DFT results

We ran PET-OMAD-S (machine-learned potential) on AuCV₂ [R3m, rhombohedral] (remark: without LO-TO splitting) and found that its top zone-centre optical mode is 708 1/cm.
When AgCsKSb [P2₁/m, monoclinic] is calculated with DFT-r2SCAN (remark: without LO-TO splitting), the top zone-centre optical mode is 190 1/cm.